crystal & space group & functional & result \\
\hline
SnSi$_4$ & C2, No. 5 & PBEsol & D$_{calc}$ 3.421 g/cm³; nearest-neighbor distance averaged over all atoms 2.398 angstrom; lattice parameter a 12.57 angstrom; lattice constant b 5.648 angstrom; c lattice constant 8.894 angstrom; β (conventional cell) 134.8 ° \\
Mg$_3$Se$_2$S & Imm2, No. 44 & PBE & D$_{calc}$ 2.849 g/cm³; nearest-neighbor distance averaged over all atoms 2.511 angstrom; lattice parameter a 4.165 angstrom; lattice constant b 12.50 angstrom; c lattice constant 5.886 angstrom; average of the 4 shortest interatomic distances from the Mg site 2.552 angstrom \\